{"compound": "WNi₇", "space_group": "P-6m2, no. 187", "system": "Fe_Ni defect (site 2 of 3), 1-in-21 replacement", "method": "DFT-PBEsol", "DOS near EF (about ±0.4 eV) [states/eV per atom]": 1.239, "spin polarisation in the vicinity of the Fermi level [%]": -11.68, "total magnetization of the cell [Bohr magnetons]": 3.129, "largest atomic spin magnetic moment [Bohr magnetons]": 1.986}
{"compound": "NiAs-type titanium monoselenide", "space_group": "P6₃/mmc, no. 194", "method": "r2SCAN+rVV10", "DOS near EF (about ±0.4 eV) [states/eV per atom]": 0.644}
{"compound": "ordered Hf₀.₅Zr₀.₅NbSi", "space_group": "I4mm, no. 107", "system": "Al_Si defect (next to 4 Hf, 4 Nb and 1 Zr), 1-in-10 replacement", "method": "r2SCAN+SOC", "DOS near EF (about ±0.4 eV) [states/eV per atom]": 0.507}
{"compound": "CoCrFeO₄", "space_group": "Imma, no. 74", "method": "DFT-r2SCAN", "remark": "not the ground state", "DOS near EF (about ±0.4 eV) [states/eV per atom]": 0.232, "spin polarisation in the vicinity of the Fermi level [%]": -27.68, "largest atomic spin magnetic moment [Bohr magnetons]": 3.864}
{"compound": "CuZnCr₄S₈", "space_group": "I-4m2, no. 119", "method": "LDA (VWN)", "DOS near EF (about ±0.4 eV) [states/eV per atom]": 0.371, "spin polarisation in the vicinity of the Fermi level [%]": 73.76, "largest atomic spin magnetic moment [Bohr magnetons]": 2.569}
{"compound": "MgScRhZn", "space_group": "F-43m, no. 216", "system": "Pd_Rh defect, 1-in-8 replacement", "method": "OFR2", "DOS near EF (about ±0.4 eV) [states/eV per atom]": 0.588}
{"compound": "Ta₅Si₃N", "space_group": "P6₃/mcm, no. 193", "system": "vanadium-on-Ta substitution (17-fold site), x_V = 10%", "method": "SCAN+rVV10", "DOS near EF (about ±0.4 eV) [states/eV per atom]": 0.393}
{"compound": "Ru₇Rh₂Ni", "space_group": "P3m1, no. 156", "system": "Co_Ru defect (site 5 of 7), x_Co = 14.3%", "method": "DFT-PBEsol", "DOS near EF (about ±0.4 eV) [states/eV per atom]": 1.093, "spin polarisation in the vicinity of the Fermi level [%]": -2.04, "total magnetization of the cell [Bohr magnetons]": 1.913, "largest atomic spin magnetic moment [Bohr magnetons]": 1.474}
{"compound": "AgCu6In", "space_group": "P-6m2", "system": "neutral Cu vacancy (site 1 of 2), 24-atom cell", "method": "DFT-r2SCAN", "DOS near EF (about ±0.4 eV) [states/eV per atom]": 0.275}
{"compound": "ordered W₀.₅Mo₀.₅S₀.₅Te₁.₅", "space_group": "Pm, no. 6", "system": "I_Te defect (site 3 of 6), 1-in-12 replacement", "method": "r2SCAN-L", "DOS near EF (about ±0.4 eV) [states/eV per atom]": 0.329}
{"compound": "NbMoN₂", "space_group": "P-31m, no. 162", "method": "vdW-DF-cx", "DOS near EF (about ±0.4 eV) [states/eV per atom]": 0.430}
{"compound": "ordered HfTaSe₃.₅Te₀.₅", "space_group": "Pm, no. 6", "system": "Taᵢ (q = 0) defect, 24-site supercell", "method": "DFT (LDA)", "DOS near EF (about ±0.4 eV) [states/eV per atom]": 0.384}
{"compound": "Cr2RhN", "space_group": "P-6m2", "method": "DFT (LDA)", "DOS near EF (about ±0.4 eV) [states/eV per atom]": 0.898}
{"compound": "TiRu2IrCo4", "space_group": "C2/m", "system": "Rh substituting for Co (site 1 of 3), 1 in 16", "method": "HISS", "DOS near EF (about ±0.4 eV) [states/eV per atom]": 0.619}
{"compound": "Ba₁₂AlZn₂", "space_group": "I4/m, no. 87", "method": "HSE12s", "DOS near EF (about ±0.4 eV) [states/eV per atom]": 1.072, "mixing enthalpy with respect to I4/m Ba₄Al and I4/m Ba₄Zn [meV atom⁻¹]": -3.218}
{"compound": "LaRhAsO", "space_group": "P4/nmm, no. 129", "system": "Si_As defect, 1-in-8 replacement", "method": "DFT-HSE06", "DOS near EF (about ±0.4 eV) [states/eV per atom]": 0.299}
{"compound": "La₄GeP₂", "space_group": "Cmcm, no. 63", "method": "r2SCAN+SOC", "DOS near EF (about ±0.4 eV) [states/eV per atom]": 0.653}
{"compound": "D0c Pt3Al", "system": "Bi substituting for Al, 1 in 8", "method": "DFT-HSE06", "DOS near EF (about ±0.4 eV) [states/eV per atom]": 0.403}
{"compound": "FeCo2PtN", "space_group": "P4/mmm", "method": "DFT-PBEsol", "DOS near EF (about ±0.4 eV) [states/eV per atom]": 0.950, "spin polarisation in the vicinity of the Fermi level [%]": -52.34, "largest atomic spin magnetic moment [Bohr magnetons]": 2.473}
{"compound": "Y₃CuGa₂Al₃", "space_group": "P31m, no. 157", "system": "Y_Ga (q = 0) defect, 27-site supercell", "method": "DFT-HSE06", "DOS near EF (about ±0.4 eV) [states/eV per atom]": 0.385}
{"compound": "HfFe₅", "space_group": "F-43m, no. 216", "system": "V_Hf (q = 0) defect, 24-site supercell", "method": "N12", "DOS near EF (about ±0.4 eV) [states/eV per atom]": 1.011, "spin polarisation in the vicinity of the Fermi level [%]": -17.38, "total magnetization of the cell [Bohr magnetons]": 41.66, "largest atomic spin magnetic moment [Bohr magnetons]": 2.737}
{"compound": "Pd₉AgBi₂", "space_group": "P4/mmm, no. 123", "method": "r2SCAN+rVV10", "DOS near EF (about ±0.4 eV) [states/eV per atom]": 0.619}
{"compound": "TiV2Ir", "space_group": "F-43m", "method": "r2SCAN+D3(BJ)", "DOS near EF (about ±0.4 eV) [states/eV per atom]": 0.798}
{"compound": "2H-niobium diselenide", "system": "Pd_Nb defect, 1-in-8 replacement", "method": "rev-vdW-DF2", "remark": "doubtful: the cells may differ in a second way, such as a distortion that only some of them made, so their differences needn't come from the stated change", "DOS near EF (about ±0.4 eV) [states/eV per atom]": 0.502}